DFT-r2SCAN gives ordered La3SbSe1.5S0.5 (space group C2) an average distance from the Sb site to its 6 nearest neighbors of 3.165 Å. DFT-r2SCAN predicts that ordered ScIn0.5Al1.5Sb3 (space group Pm) has an average distance from the Sb site to its 6 nearest neighbors of 2.986 Å. DFT-PBEsol gives BaCuSbSe3 (space group P21/m) an average distance from the Sb site to its 6 nearest neighbors of 2.858 Å. DFT-r2SCAN predicts that Ca4PSbBr2 (space group P2/m) has an average distance from the Sb site to its 6 nearest neighbors of 3.016 Å. DFT-PBEsol gives AuSb (space group P21/m) an average distance from the Sb site to its 6 nearest neighbors of 2.884 Å.